Simulation summary

With PBEsol, we obtain for the Ruddlesden-Popper phase Ba4Zr3O10 (stress-free, space group Cmce) (remark: not checked against measurements; its symmetry isn't settled) an ω_min of the optical phonons at Γ (34-atom cell, nonanalytic term excluded) of 18 1/cm and a highest optical phonon frequency at q = 0 (34-atom cell, no non-analytical correction) of 782 1/cm.

With rev-vdW-DF2//PBE0-D3(BJ), we obtain for the gas-phase reaction cyclo[C(CH2)CHCHCHCH] → cyclo[C(CH2)CHCCHCH] + H (remark: not checked against measurements) a reaction enthalpy at 298 K of 481.0 kJ/mol.

Calculations on the basal I2 SF, (0001) plane, in a random A3-type Ru0.667Mo0.333 alloy (segregation-free) with r2SCAN (remark: this method missed its lab check) yield a stacking-fault energy γ_SF of 332 mJ/m².

Calculations on layered hexagonal (held flat) AlN with Y on 16.7% of the cation sites (clamped to the wurtzite phase's (0001) plane at +1% biaxial strain, one quasi-random Al40Y8N48 cell) with r2SCAN (remark: not checked against measurements) yield an energy relative to the wurtzite film of 340.8 meV per formula unit.

Calculations on an O atom (in C2H5O2; bonded to C, and to Si of the surface) of reacted acetic acid (turned into C2H5O2 (with H from the slab, on Si)) on (2×1)-reconstructed Si0.5Ge0.5(100) with each dimer atom capped by a single H (adsorbed at a surface density of 0.82 × 10¹⁴ per cm²) with PBEsol ΔSCF on r²SCAN+rVV10 geometries (remark: not checked against measurements; one random arrangement of the alloy; other products may be lower) yield an O 1s core-level shift with respect to C-bound O in gaseous AcOH of -1.80 eV.

Calculations on the initial uptake of bis(ethylcyclopentadienyl)ruthenium after the inhibitor aniline (100 Pa; a layer with a one-molecule gap in each cell wherever it stays) on clean Co(0001) vs. SiOCH modelled as methylated a-SiO2 with 2.8 Si-CH3/nm² and 1.4 OH/nm² (gas-phase precursor at a pressure of 10 Pa) with transition-state theory on optB88-vdW//r²SCAN+rVV10 (no better than guessing on published processes) (remark: r2SCAN+rVV10 missed its lab check on sticking probabilities; first steps on ideal surfaces, not a film's selectivity; one patch of a glass that a learned potential made; the limits are for a further step that takes 1 s or no time; the slab may have a lower form; this approach missed its lab check on selectivity; uptake on Co(0001) may be too high; uptake on SiOCH is rough) yield a lower estimate of log10 of the relative uptake rate, Co(0001) vs. SiOCH, at T = 150 °C of 14.4 and a log10(uptake rate on Co(0001) / uptake rate on SiOCH) at 150 °C, upper limit of 18.1.

With HSE06 on r²SCAN geometries, we obtain for a Zn atom (bonded to 4 O; to 5 O without the defect; 3.33 Å from the defect) at an O vacancy holding two H (charge +2; as one H on metal and a hydroxyl; the missing O was bonded to 1 In, 1 Ga and 2 Zn; nearest metals Ga at 1.9 Å, Zn at 2.1 Å, Zn at 2.5 Å, In at 2.6 Å and Ga at 3.5 Å) in melt-quenched amorphous InGaZnO4 (quench rate 3 K/ps) (remark: such values missed their lab check; a learned potential made the glass; includes a lasting rearrangement of the glass) a ⁶⁷Zn quadrupolar coupling constant C_Q of 25.6 MHz.

With LAK on r²SCAN geometries, we obtain for an O atom (neighbours Zn at 1.96 Å (which has 4 O), Zn at 2.01 Å (4 O), Zn at 2.12 Å (5 O), In at 2.21 Å (6 O); H at 2.19 Å; 2.19 Å from the defect) at interstitial H (charge 0; as H on metal; nearest metals Zn at 1.9 Å, Zn at 2.2 Å, Zn at 2.7 Å, Zn at 2.7 Å and Zn at 2.9 Å) in indium zinc oxide (amorphous, 1 In per 3 Zn) (remark: a learned potential made the glass; this form is never the stable one in HSE06) an isotropic hyperfine interaction constant of the ¹⁷O nucleus of -67.0 MHz, a smallest-magnitude principal component of the oxygen-17 hyperfine interaction of -41.0 MHz, a ¹⁷O HFC tensor principal value of intermediate magnitude of -41.0 MHz and a largest-magnitude principal component of the oxygen-17 hyperfine interaction of -119 MHz.

With LDA on r²SCAN+rVV10 geometries, we obtain for a free-standing (010) film of 12 cation layers cut from polar orthorhombic (Pca21) ZrO2 (polar axis c, bare) (remark: not checked against measurements) a surface formation energy (mean of both faces) of 1.93 J/m2, a ΔE vs. bulk monoclinic (P21/c) of 309.3 meV per cation, a bulk energy difference ΔE, parent phase minus monoclinic (P21/c) phase of 40.1 meV per cation and an absolute difference in E_vac between the top and bottom surfaces of 0.00 eV.

With HSE06, we obtain for Si-site Mg in free-standing MoSi2N4 single layer (remark: such sites, shapes and spins missed their lab check) a net spin magnetic moment (q = 0) of 0.0 μB, a nearest-neighbor Mg–N distance in charge state 0 of 1.94 Å, a Bader charge of the Mg atom in charge state 0 of 1.71 e, a net spin magnetic moment (q = -1) of 1 μB, a nearest-neighbor Mg–N distance in charge state -1 of 1.93 Å and a Bader charge of the Mg atom in charge state -1 of 1.69 e.

Calculations on pyrite-type SiP2 with r²SCAN+rVV10//rev-vdW-DF2 (remark: not checked against measurements) yield a ΔG_f at T = 200 °C (harmonic, reference states: solid Si, black P) of -0.162 eV atom⁻¹, a ΔG_f at T = 300 °C (harmonic, reference states: solid Si, black P) of -0.159 eV atom⁻¹ and a ΔG_f at T = 400 °C (harmonic, reference states: solid Si, black P) of -0.157 eV atom⁻¹.

Calculations on an O vacancy with added N near the interface of amorphous Al2O3 on amorphous InGaZnO4 (1.6 Å into the amorphous InGaZnO4 from interface 2) with HSE06 (remark: one site in one model; this method missed its lab check) yield an isotropic hyperfine coupling constant A_iso of the 14N nucleus with the most spin density, charge state +2 of 40.8 MHz.